DFT results

formula, system, method, remark, result
reaction Ru(cymene)(chd)* → Ru(cyclo[CH2CHCHCHCHCH])(cymene)* + H* on Ru(10-15) precovered with 11.8 H per nm², "1.69 nm² cell, chd: 1,3-cyclohexadiene, cymene: p-cymene", harmonic transition-state theory on rev-vdW-DF2, "this method missed its lab check on clean surfaces' barriers; no saddle, as the path falls straight to the products; may be too fast, as any rise to the separated fragments isn't counted", "log10 of the reaction probability per collision from the gas (300 °C, if the layer doesn't block it) 0.0"
elementary step Ir(CH2CHCH2)(CO)3* → Ir(CH2CHCH)(CO)3* + H* on CH2CHCH2-covered Ir(211) with 2.2 preadsorbed CH2CHCH2 per nm², in-plane cell area 1.82 nm², harmonic transition-state theory on rev-vdW-DF2, "this method missed its lab check on clean surfaces' barriers; may be too fast, as any rise to the separated fragments isn't counted", "log10 of the reaction probability per collision from the gas (300 °C, if the layer doesn't block it) 0.0"
reaction AlH3(N(CH3)3)* → AlH3* + N(CH3)3* on Mo(110) precovered with 2.3 (Cp) per nm², in-plane cell area 1.75 nm², harmonic transition-state theory on optB88-vdW//rev-vdW-DF2, "the same calculation in rev-vdW-DF2 missed its lab check on clean surfaces' barriers; may be too fast, as any rise to the separated fragments isn't counted", "log10 of the reaction probability per collision from the gas (300 °C, if the layer doesn't block it) 0.0"
reaction Rh(acac)(cod)* → Rh(cyclo[CH2CH2CHCHCH2CHCHCH])(acac)* + H* on Rh(211) precovered with 5.6 Al per nm², "1.78 nm² cell, acac: acetylacetonate, cod: 1,5-cyclooctadiene", harmonic transition-state theory on optB88-vdW//rev-vdW-DF2, "the same calculation in rev-vdW-DF2 missed its lab check on clean surfaces' barriers; may be too fast, as any rise to the separated fragments isn't counted", log10 of the reaction probability per collision from the gas (300 °C) 0.0
the reaction WOF4* → WOF3* + F* on Si-terminated tetragonal WSi2(112) precovered with 12.1 O per nm², 1.24 nm² cell, harmonic transition-state theory on optB88-vdW//rev-vdW-DF2, "the same calculation in rev-vdW-DF2 missed its lab check on clean surfaces' barriers; the barrier may be too high, as the path starts above the reactants' lowest state; the surface itself rearranges; the layer rearranges into a higher form than its reference, and a lower one may exist; may include a further rebuilding of the surface; DFT didn't follow the whole path; an earlier saddle may be higher", "log10 of the reaction probability per collision from the gas (300 °C, if the layer doesn't block it) -7.4"
splitting of surface-bound Rh(CH2CHCH2)(CO)2 into surface-bound Rh(CH2CHCH)(CO)2 and H on the Al/Rh-terminated (110) face of RhAl already carrying 4.0 C2H5 adsorbates per square nanometer, in-plane cell area 1.01 nm², harmonic transition-state theory on r2SCAN+rVV10//rev-vdW-DF2, "the same calculation in rev-vdW-DF2 missed its lab check on clean surfaces' barriers; the barrier may be too high, as the path starts above the reactants' lowest state; the layer rearranges into a higher form than its reference, and a lower one may exist; may be too fast, as any rise to the separated fragments isn't counted", "log10 of the reaction probability per collision from the gas (300 °C, if the layer doesn't block it) 0.0"
Pt(CH2CHCH2)2* → Pt(CH2CHCH2)(CH2CHCH)* + H* on Si-terminated PtSi(011) (b < a < c) with 5.7 I nm⁻² preadsorbed, in-plane cell area 1.58 nm², harmonic transition-state theory on optB88-vdW//rev-vdW-DF2, "the same calculation in rev-vdW-DF2 missed its lab check on clean surfaces' barriers; only an estimate, as no saddle converged; may be too fast, as any rise to the separated fragments isn't counted", "log10 of the reaction probability per collision from the gas (300 °C, if the layer doesn't block it) -9.1"
splitting of surface-bound SiHCl3 into surface-bound SiHCl2 and Cl on the Ni/Si-terminated (111) face of NiSi already carrying 8.6 CO adsorbates per square nanometer, in-plane cell area 1.16 nm², harmonic transition-state theory on RPBE//rev-vdW-DF2, "the barrier may be too high, as the path starts above the reactants' lowest state; the surface itself rearranges; the layer rearranges into a higher form than its reference, and a lower one may exist; further bonds break past the saddle", "log10 of the reaction probability per collision from the gas (300 °C, if the layer doesn't block it) -35.5"